{"formula": "Co2Pt", "case": "(110) film, about 7 Å thick ({100} on the underlying cubic axes), with Ni for the outermost Co", "xc": "DFT (PBEsol)", "density of states within about 0.2 eV of the Fermi level [states/eV per atom]": 1.342, "spin polarisation near the Fermi level [%]": -59.11, "largest spin moment on one atom [μB]": 1.861}